* α-cristobalite SiO2(101) with 4.9 single silanols per nm², band of the bend of CH bonded to two C and Ru (mixed with the C-C stretch of CH bonded to two C and Ru; the 4th highest in wavenumber of 6 such; 2 modes per cell) at the reacting site before the step O-Ru(C5H5)(CO)2* + H2O → O-Ru(OH)(CO)2* + CpH (earlier: RuCpEt(CO)2 binds at O-H and loses Et as C2H6), 1.6 nm² cell: PBEsol (remark: not checked against measurements) infrared intensity (per cell, field normal to the surface) 10 km/mol